Simulation summary

LaPtBi (P63mc, hexagonal), neutral La-site vacancy (V_La), 54-atom cell, from the pure elements / SG4 (remark: doubtful: it includes the strain energy of another functional's geometry) / E_f: 3.76 eV